| Compound | Case | Method | Remark | Result |
|---|---|---|---|---|
| reaction Ir(C2H4)2(acac)* → Ir(CH3C(O)CC(CH3)O)(C2H4)2* + H* on Ir(111) precovered with 7.4 Si per nm² | 1.61 nm² cell, acac: acetylacetonate | RPBE//rev-vdW-DF2 | - | activation energy from the adsorbed reactant 1.37 eV; saddle-point energy with respect to the gaseous reactant 0.22 eV |
| reaction Ru(C6H6)(tmm)* → Ru(CH2C(CH)CH2)(C6H6)* + H* on Ru(0001) precovered with 7.5 CO per nm² | 1.59 nm² cell, tmm: trimethylenemethane | optB88-vdW//rev-vdW-DF2 | the same calculation in rev-vdW-DF2 missed its lab check on clean surfaces' barriers | activation energy from the adsorbed reactant 0.42 eV; ΔΔE_TS (covered − clean, each vs. gas phase) -0.29 eV |
| CH3CH(CH3)OH(a) → CH3C(CH3)OH(a) + H(a) on the Rh(111) surface with a preadsorbed fluorine density of 9.9 atoms/nm² | in-plane cell area 1.01 nm² | r2SCAN+rVV10//rev-vdW-DF2 | the same calculation in rev-vdW-DF2 missed its lab check on clean surfaces' barriers; the barrier may be too high, as the path starts above the reactants' lowest state; only an estimate, as no saddle converged; the slab's lower magnetic state isn't used | activation energy from the adsorbed reactant 1.13 eV; ΔΔE_TS (covered − clean, each vs. gas phase) -0.47 eV |
| dissociation of adsorbed H2 into 2 H adatoms on Mo(321) at a Cp coverage of 2.4 nm⁻² | in-plane cell area 1.67 nm² | rev-vdW-DF2 | this method missed its lab check on clean surfaces' barriers; the layer has a lower arrangement that the search missed | activation energy from the adsorbed reactant 0.05 eV; transition-state energy relative to the separately adsorbed products 1.06 eV; saddle-point energy with respect to the gaseous reactant -0.34 eV |